Simulation summary

* SnSb2Te4 (space group R-3m), (10-14) surface, ending in half a plane of Sn over Te, from the bulk band edges: HSE06 VBM depth below vacuum 4.53 eV
* K3GeO3NH2 (space group P-1, triclinic), (001) slab, K termination above K and O, from the bulk band edges: HSE06 VBM depth below vacuum 3.87 eV
* BaNiS2O8 (space group C2/m, monoclinic), (11-1) slab, a half-occupied layer of BaO2 termination above SO, from the bulk band edges: HSE06 VBM depth below vacuum 7.23 eV
* Bi4SeS5 (space group C2/m, monoclinic), (201) slab, a half-occupied layer of Se termination above S, from the bulk band edges: HSE06 VBM depth below vacuum 5.97 eV
* monoclinic CoBa2Si2O7, (110) slab, O termination above O and Si, from the bulk band edges: HSE06 VBM depth below vacuum 5.80 eV
* Cu2CdSiSe4 (space group I-42m), (103) surface, ending in Se over Si, from the bulk band edges: r2SCAN VBM depth below vacuum 5.19 eV
* InMg2SbO6 (space group R3, rhombohedral), (11-20) slab, O termination above O, O and Mg2InSb, from the bulk band edges: r2SCAN VBM depth below vacuum 8.04 eV
* Ti2ZrPb3O9 (space group Pmm2, orthorhombic), (010) slab, a half-occupied layer of PbO termination above TiO2, PbO and ZrO2, from the bulk band edges: r2SCAN VBM depth below vacuum 5.32 eV